{"formula": "α-cristobalite SiO2(101) surface with 4.9 single silanol groups per nm²", "case": "C atom (in a molecule with no bond to the surface; bonded to 3 H and Ga) of intact adsorbed GaMe, adsorbate coverage of 0.61 per nm²", "xc": "PBEsol ΔSCF on r²SCAN+rVV10 geometries", "remark": "not checked against measurements; at best metastable, as a reacted form is lower", "core-level C 1s binding-energy shift (relative to C bonded to 3 H and Ga in gaseous GaMe) [eV]": -0.70}
{"formula": "HfF4(100) with one added HfF4 unit", "case": "reaction Hf* + 4 F* + 4 HI(g) → HfI4(g) + 4 HF(g) at the added Hf atom (originally bonded to 6 F), 1.52 nm² cell", "xc": "rev-vdW-DF2//r²SCAN+rVV10", "remark": "r2SCAN+rVV10 missed its lab check on which materials etch", "overall reaction energy per atom removed [eV]": 2.82}
{"formula": "HCHO* dissociation to HCO* and H* on the Mo(110) surface with 2.3 preadsorbed EtCp ligands per nm²", "case": "cell cross-section 1.75 nm^2", "xc": "RPBE//rev-vdW-DF2", "activation barrier from the adsorbed reactant [eV]": 0.55, "reverse activation barrier from the separately adsorbed products [eV]": 0.65}
{"formula": "amorphous In-Ga oxide (In:Ga = 3:1)", "case": "O atom (bonded to 3 In and 1 Ga; 3.00 Å from the defect) at interstitial H (charge -1; as a hydroxyl; nearest metals In at 2.3 Å, In at 2.4 Å, In at 2.7 Å, In at 2.9 Å and In at 2.9 Å)", "xc": "r²SCAN", "remark": "not checked against measurements; a learned potential made the glass; metals trap two of the electrons, and in HSE06 such forms are almost never as stable as charge +1; without the cell's charged background, about 0.2 eV higher per unit of positive charge; with the core hole its sign may differ", "initial-state O 1s binding-energy shift (relative to its element's mean in the defect-free film) [eV]": 0.00, "initial-state O 1s binding-energy shift (relative to the same atom without the defect) [eV]": -0.02}
{"formula": "hafnon (hafnium silicate)", "case": "(Al(Si)–P(Si)) defect complex, charge +1, spin 1/2, about Cs symmetry, nucleus: Hf with 8 O at 2.10 to 2.33 Å, 2.33 Å from the atom with the most spin", "xc": "r²SCAN on HSE06 geometries", "net spin on the atom (in its Voronoi cell) [electrons]": -0.009}
{"formula": "a-InGaO (In:Ga = 1:5)", "case": "O atom (bonded to 4 Ga; to 3 Ga without the defect; 3.81 Å from the defect) at an O vacancy holding two H (charge 0; as two H on metals; the missing O was bonded to 3 Ga; nearest metals Ga at 2.0 Å, Ga at 2.1 Å, Ga at 2.5 Å, Ga at 3.4 Å and In at 3.5 Å)", "xc": "LAK on r²SCAN geometries", "remark": "such values missed their lab check; a learned potential made the glass", "quadrupole coupling C_Q of ¹⁷O [MHz]": 2.74}
{"formula": "zinc-blende aluminum antimonide", "case": "Se(Sb) center, each chemical potential set to the energy per atom of the pure element", "xc": "HSE", "remark": "not checked against measurements", "formation energy with Fermi level in mid gap [eV]": -0.31, "most stable charge with Fermi level in mid gap [e]": 1, "formation energy with Fermi level at valence band top (charge +1) [eV]": -1.19, "formation energy with Fermi level at valence band top (charge 0) [eV]": 0.37}
{"formula": "BaTiO3 perovskite with 1 Ba→K and 1 Ti→Nb substitutions per 8 formula units", "case": "one quasi-random cell, stress-free, space group Cm, pseudocubic axes a ≤ b ≤ c, single domain at 0 K and fixed strain", "xc": "r²SCAN+rVV10 with PBEsol's Born charges and ε∞", "remark": "this method missed its lab check; the cell is polar, so this may be a frozen ferroelectric's response", "permittivity between fields of ±1 MV/cm (along b)": 71.1, "polarization induced by 1 MV/cm (along b, in the stiffer sense) [μC/cm²]": 4.56, "energy density stored at 1 MV/cm (along b, in the stiffer sense) [J/cm³]": 2.13, "polarization induced by 1 MV/cm (along b, in the softer sense) [μC/cm²]": 7.86, "energy density stored at 1 MV/cm (along b, in the softer sense) [J/cm³]": 4.15}